DFT-PBE run on TaNbC₂ (space group Cm, No. 8) finished: mean distance from the C site to its 6 nearest neighbours = 2.276 Å